First-principles data

r2SCAN+rVV10 gives the reaction OH* + AcOH → OAc* + H2O (surface group's replacement) on hydroxylated anatase TiO2(001), with 4.7 terminal OH per nm² (1.28 nm² cell) a Ti–O distance for the bond formed in the reaction, in the product of 2.02 angstrom.